Calculated properties

[GGA-PBE] CaTaO3 (#221): ρ_calc = 6.860 g/cm^3, average nearest-neighbor distance = 2.178 Å, cell parameter a = 4.023 Å, Ca-site bond length averaged over the 12 nearest neighbours = 2.845 Å
[GGA-PBEsol] La2Ni8InGa (#187): ρ_calc = 8.549 g/cm^3, average nearest-neighbor distance = 2.500 Å, cell parameter a = 5.181 Å, c = 7.785 Å, In-site bond length averaged over the 6 nearest neighbours = 2.544 Å